DFT results

Within HSE06, FeRhNi4 in No. 38 (remark: doubtful: the cell isn't fully relaxed) is found to have a magnetic moment per atom of 1.23 Bohr magnetons per atom. Within mTASK, Fe2CoPtNi2 in No. 99 ((110) plane strained biaxially by -2.4%, remaining dimensions unchanged) is found to have a magnetic moment per atom of 1.67 Bohr magnetons per atom. Within WC, Co2GaGe in No. 225 (+3% isotropic strain within the (001) plane) is found to have a magnetic moment per atom of 0.30 Bohr magnetons per atom. Within LDA, Ru2MnGa in No. 225 (fixed Co2MnGa cell) is found to have a magnetic moment per atom of 0.53 Bohr magnetons per atom. CaEu3Sn8 in P-3m1 was studied in PBEsol+SOC, where its magnetic moment per atom equals 1.73 Bohr magnetons per atom. Co2Ni3Ag in P4/mmm (-0.75% biaxial strain in the (001) plane) was studied in rVV10, where its magnetic moment per atom equals 0.85 Bohr magnetons per atom. V3Al in Pm-3n was studied in BEEF-vdW, where its magnetic moment per atom equals 0.22 Bohr magnetons per atom. Fe5Ni in No. 123 was studied in r²SCAN+rVV10 (remark: not the ground state), where its magnetic moment per atom equals 2.41 Bohr magnetons per atom.